Crystal & Symmetry & System & Functional & Result \\
\hline
SiGe & P3m1 & +1.5% uniaxial strain along [0001], other dimensions held & SCAN & strain energy 3.430 meV atom⁻¹; tension-positive uniaxial stress 2.986 GPa \\
Tl4Ga4SSe7 & Pm & - & rev-vdW-DF2 & volume 27.5 A^3/atom \\